Calculated properties

FeNiCdZn (Pmm2, No. 25) (-2.4% biaxial strain parallel to (001)) was studied in PBE, where its lattice constant a equals 2.688 Å, its lattice constant b equals 4.268 Å, its lattice constant c equals 4.926 Å, its density equals 8.588 g/cm³, its mean distance to the nearest neighbour equals 2.596 Å and its shortest distance from Ni to its first shell of neighbours equals 2.554 Å.
Ba2SnTiO6 (Amm2, No. 38) was studied in PBE, where its volume equals 14.2 Å³/atom.
Mg4ZrSiO8 (C2/m) was studied in HSE06@PBE, where its calculated smallest direct gap equals 5.033 eV.
Within HSE06@PBE, ordered InP0.875As0.125 (Fmm2, No. 42) (+2% biaxial strain parallel to (001)) is found to have a calculated band gap of 0.95 eV.
Within PET-OMat-S (machine-learned potential), Cd3B2Ge3C2 (P-6m2) is found to have a lowest optical phonon at the zone centre (negative if imaginary) of -227.1 cm⁻¹.
Cu2PdSn (Fm-3m, No. 225) was studied in PET-OMat-S (machine-learned potential), where its volume equals 15.1 Å³/atom.
Within PBE+D2, a sheet of Ge2PBr is found to have a mean electron mass of 0.18 m_e.
MoWO6 (P4mm) (+2.25% biaxial strain in the (001) plane) was studied in r2SCAN, where its strain normal to the (001) plane equals -1.943 %.